ordered Sr0.5Ca0.5O [P4/mmm] (3 + 3 superlattice) was studied in r²SCAN, where its average volume per atom equals 15.7 Å^3/atom.
Sr2Al2O5 [C2/m] was studied in r²SCAN, where its E_f equals -3.15 eV per atom.
W2CrSe4Te2 [P3m1] (-3.6% uniaxial strain along [0001], other dimensions held) was studied in HSEsol (remark: not the ground state; doubtful), where its calculated lowest direct bandgap equals 1.183 eV.
Within LDA, Na2HgSiSeTe3 [Cm] (remark: doubtful: the gap is so narrow that the bands may be crossed or inverted) is found to have a calculated VBM–CBM gap of 0.09 eV.
Within r²SCAN, Ti3Cu4 [I4/mmm] (-1% uniaxial strain along [001]) is found to have a lowest q = 0 optical phonon frequency ν_opt (minus sign if imaginary) of 117.0 cm⁻¹.
Ba2V2Se2OF2 [I4/mmm] (-1.5% uniaxial strain along [100]) was studied in PBEsol+SOC (remark: not the ground state), where its net magnetic moment μ equals 0.45 μB per atom.
Within PET-OMAD-S+D3(BJ) (machine-learned potential), ordered ZnSe0.8Te0.2 [I-4m2] (-2% biaxial strain in the (100) plane) (remark: without LO-TO splitting) is found to have a maximum zone-center phonon frequency (no LO-TO splitting) of 245 cm⁻¹.
Within PET-OMat-S (machine-learned potential), Sc4GaAlN6 [Amm2] (remark: without LO-TO splitting) is found to have a maximum zone-center phonon frequency (no LO-TO splitting) of 625 cm⁻¹.
Within rVV10, H6S2IBr [R3m] is found to have a calculated VBM–CBM gap of 3.92 eV.
Within r²SCAN, strontium hafnate (SrHfO3) [Cmcm] (-1% biaxial strain in the (001) plane) is found to have an average volume per atom of 13.5 Å^3/atom.
Within GGA-PBEsol, SrSe3 [P-421m] is found to have an average electron effective mass of 0.46 m0.
Within GAM, gallium monoxide (GaO) [Immm] is found to have an average volume per atom of 14.6 Å^3/atom.